{"formula": "polar orthorhombic HfO₂ (space group Pca2_1) with 6.25% of the cations replaced by Ta and 3.12% of the anions replaced by N", "case": "stress-free, one quasi-random Hf30Ta2O62N2 cell, uniform polarization reversal with oxygen crossing the cation planes, through Pbcm", "xc": "r²SCAN+rVV10", "cell volume per cation at the saddle point [Å³]": 32.32, "calculated band gap (at the transition state) [eV]": 4.02}
{"formula": "polar orthorhombic (Pca21) ZrO2 with Ti on 6.25% of the cation sites", "case": "(001) film at +1% biaxial strain, one quasi-random Zr30Ti2O64 cell", "xc": "r²SCAN+rVV10", "cell volume normalized per cation site [Å³]": 34.13, "average polar distortion amplitude per anion, measured from the fluorite positions [angstrom]": 0.258, "σin-plane, mean (+ tensile, − compressive) [GPa]": 3.6}
{"formula": "B-substituted AlN in the layered hexagonal phase, kept flat, with B at 6.25% cation-site occupancy", "case": "stress-free, one quasi-random Al45B3N48 cell", "xc": "r²SCAN+rVV10", "cell volume normalized per cation site [Å³]": 19.10, "unit-cell c/a ratio": 1.316}
{"formula": "Y,Nb-codoped polar orthorhombic HfO₂ (Pca2₁) with 6.25% Y and 6.25% Nb on the cation sites", "case": "(001) film at 0% biaxial strain, one quasi-random Hf28Y2Nb2O64 cell", "xc": "r²SCAN+rVV10", "cell volume normalized per cation site [Å³]": 33.32, "average polar distortion amplitude per anion, measured from the fluorite positions [angstrom]": 0.285, "σin-plane, mean (+ tensile, − compressive) [GPa]": 0.0}
{"formula": "polar orthorhombic (Pca21) ZrO2", "case": "(001) film at +1% biaxial strain", "xc": "r²SCAN+rVV10", "cell volume normalized per cation site [Å³]": 34.37, "average polar distortion amplitude per anion, measured from the fluorite positions [angstrom]": 0.277, "σin-plane, mean (+ tensile, − compressive) [GPa]": 4.3}
{"formula": "cation-deficient wurtzite AlN with 2.08% of cation sites vacant to compensate Zr on 6.25% of cation sites", "case": "stress-free, one quasi-random Al44Zr3N48 cell, lowest unconstrained path found for polarization reversal in 48 formula units", "xc": "r²SCAN+rVV10", "cell volume per cation at the saddle point [Å³]": 21.56, "c/a ratio at the saddle point": 1.570, "calculated band gap (at the transition state) [eV]": 2.62}
{"formula": "Gd,Ge-codoped polar orthorhombic (Pca2_1) Hf₀.₅Zr₀.₅O₂ with Gd on 6.25% and Ge on 3.12% of the cation sites and compensating vacancies on 1.56% of the O sites", "case": "stress-free, one quasi-random Zr15Hf14Gd2GeO63 cell, uniform polarization reversal with the polar and spacer layers swapping roles", "xc": "r²SCAN+rVV10", "remark": "4f levels left out", "cell volume per cation at the saddle point [Å³]": 34.04, "calculated band gap (at the transition state) [eV]": 4.14}
{"formula": "Al-doped ferroelectric orthorhombic HfO₂ (Pca2_1) with 12.5% of the cations substituted, the dopants clustered on neighboring sites and charge-compensating vacancies on 3.12% of the O sites", "case": "stress-free, Hf28Al4O62 cell", "xc": "r²SCAN+rVV10", "cell volume normalized per cation site [Å³]": 32.65, "average polar distortion amplitude per anion, measured from the fluorite positions [angstrom]": 0.234}
{"formula": "Ge-doped polar orthorhombic ZrO₂ (Pca2₁) with Ge on 6.25% of cation sites", "case": "(001) film at -2% biaxial strain, one quasi-random Zr30Ge2O64 cell, lowest unconstrained path found for polarization reversal in 32 formula units", "xc": "r²SCAN+rVV10", "cell volume per cation at the saddle point [Å³]": 32.98, "calculated band gap (at the transition state) [eV]": 4.39}
{"formula": "vacancy-compensated Y-doped Pca2₁ Hf₀.₅Zr₀.₅O₂, Y on 6.25% of cation sites and vacancies on 1.56% of O sites", "case": "(111) film at -2% biaxial strain, one quasi-random Hf15Zr15Y2O63 cell, uniform polarization reversal with oxygen crossing the cation planes, through Pbcm", "xc": "r²SCAN+rVV10", "cell volume per cation at the saddle point [Å³]": 32.57, "calculated band gap (at the transition state) [eV]": 3.81}
{"formula": "vacancy-compensated Al-doped Pca2₁ Hf₀.₅Zr₀.₅O₂, Al on 6.25% of cation sites and vacancies on 1.56% of O sites", "case": "(001) film at -2% biaxial strain, one quasi-random Hf15Zr15Al2O63 cell, uniform polarization reversal with the polar and spacer layers swapping roles", "xc": "r²SCAN+rVV10", "cell volume per cation at the saddle point [Å³]": 32.30, "calculated band gap (at the transition state) [eV]": 4.03}
{"formula": "wz-AlN with a cation-site Lu concentration of 8.33%", "case": "(0001) film at +2% biaxial strain, one quasi-random Al44Lu4N48 cell, lowest unconstrained path found for polarization reversal in 48 formula units", "xc": "r²SCAN+rVV10", "cell volume per cation at the saddle point [Å³]": 22.32, "c/a ratio at the saddle point": 1.545, "calculated band gap (at the transition state) [eV]": 3.73}
{"formula": "wz-Ga₀.₇₅Sc₀.₂₅N with a cation-site Al concentration of 25%", "case": "stress-free, one quasi-random Ga24Sc12Al12N48 cell, lowest unconstrained path found for polarization reversal in 48 formula units", "xc": "r²SCAN+rVV10", "cell volume per cation at the saddle point [Å³]": 23.87, "c/a ratio at the saddle point": 1.577, "calculated band gap (at the transition state) [eV]": 2.99}
{"formula": "wz-GaN with a cation-site Y concentration of 8.33%", "case": "(0001) film at -1% biaxial strain, one quasi-random Ga44Y4N48 cell, uniform polarization reversal through the layered hexagonal structure", "xc": "r²SCAN+rVV10", "cell volume per cation at the saddle point [Å³]": 23.42, "c/a ratio at the saddle point": 1.652, "calculated band gap (at the transition state) [eV]": 2.34}
{"formula": "vacancy-compensated Ca-doped Pca2₁ Hf₀.₅Zr₀.₅O₂, Ca on 3.12% of cation sites and vacancies on 1.56% of O sites", "case": "(111) film at +3% biaxial strain, one quasi-random Zr16Hf15CaO63 cell, uniform polarization reversal with the polar and spacer layers swapping roles", "xc": "r²SCAN+rVV10", "cell volume per cation at the saddle point [Å³]": 36.20, "calculated band gap (at the transition state) [eV]": 4.16}
{"formula": "cation-deficient wurtzite Al₀.₇₅Sc₀.₂₅N with 2.08% of cation sites vacant to compensate Si on 6.25% of cation sites", "case": "stress-free, one quasi-random Al32Sc12Si3N48 cell", "xc": "r²SCAN+rVV10", "cell volume normalized per cation site [Å³]": 22.31, "unit-cell c/a ratio": 1.554, "mean u parameter": 0.3927}
{"formula": "Ce-doped polar orthorhombic ZrO₂ (Pca2₁) with Ce on 18.8% of cation sites", "case": "stress-free, one quasi-random Zr26Ce6O64 cell", "xc": "r²SCAN+rVV10", "cell volume normalized per cation site [Å³]": 35.35, "average polar distortion amplitude per anion, measured from the fluorite positions [angstrom]": 0.239}
{"formula": "vacancy-compensated Ca-doped Pca2₁ ZrO₂, Ca on 9.38% of cation sites and vacancies on 4.69% of O sites", "case": "stress-free, one quasi-random Zr29Ca3O61 cell", "xc": "r²SCAN+rVV10", "remark": "the polar phase is strongly distorted", "cell volume normalized per cation site [Å³]": 34.26, "average polar distortion amplitude per anion, measured from the fluorite positions [angstrom]": 0.204}
{"formula": "Pca2₁ HfO₂", "case": "stress-free, lowest unconstrained path found for polarization reversal in 32 formula units", "xc": "r²SCAN+rVV10", "cell volume per cation at the saddle point [Å³]": 32.84, "calculated band gap (at the transition state) [eV]": 5.01}
{"formula": "vacancy-compensated Lu-doped Pca2₁ Hf₀.₅Zr₀.₅O₂, Lu on 6.25% of cation sites and vacancies on 1.56% of O sites", "case": "stress-free, one quasi-random Hf15Zr15Lu2O63 cell, uniform polarization reversal with the polar and spacer layers swapping roles", "xc": "r²SCAN+rVV10", "cell volume per cation at the saddle point [Å³]": 33.72, "calculated band gap (at the transition state) [eV]": 4.13}
{"formula": "HfO₂ in the tetragonal P42/nmc phase with 6.25% cerium substitution on the cation sublattice", "case": "clamped to the polar phase's (001) plane at 0% biaxial strain, in its own lowest orientation, one quasi-random Hf30Ce2O64 cell", "xc": "r²SCAN+rVV10", "cell volume normalized per cation site [Å³]": 33.59, "σin-plane, mean (+ tensile, − compressive) [GPa]": 0.8}
{"formula": "polar orthorhombic (Pca21) Hf0.5Zr0.5O2 with Al on 3.12% of the cation sites, Ga on 3.12% of the cation sites and compensating vacancies on 1.56% of the O sites", "case": "stress-free, one quasi-random Hf15Zr15AlGaO63 cell, uniform polarization reversal with oxygen crossing the cation planes, through Pbcm", "xc": "r²SCAN+rVV10", "cell volume per cation at the saddle point [Å³]": 32.46, "calculated band gap (at the transition state) [eV]": 3.89}
{"formula": "tetragonal P42/nmc phase of Hf₀.₅Zr₀.₅O₂ with Gd (6.25% of cation sites) and Ti (3.12% of cation sites), charge-balanced by vacancies on 1.56% of the O sublattice", "case": "stress-free, one quasi-random Zr15Hf14Gd2TiO63 cell", "xc": "r²SCAN+rVV10", "cell volume normalized per cation site [Å³]": 33.43}
{"formula": "layered hexagonal (held flat) Al0.67Sc0.33N with Ga on 25% of the cation sites", "case": "stress-free, one quasi-random Al20Sc16Ga12N48 cell", "xc": "r²SCAN+rVV10", "cell volume normalized per cation site [Å³]": 22.40, "unit-cell c/a ratio": 1.274}